First-principles data

RPBE run on W at the Σ = 5 (310)[001] symmetric tilt grain boundary in bcc Mo, 1.27 solute atoms per nm² (remark: the same calculation in r2SCAN missed its lab check; the solute's site lies off the boundary plane) finished: segregation energy at the most stable site, relative to the most stable site in bulk Mo (negative = bound) = 0.02 eV